Calculated properties

Q: What does DFT-PBEsol give for LiMg₂Ag (Fm3̄m, #225) (-0.75% uniaxial strain along [111])?
A: The volume per atom is 17.8 Å³ per atom.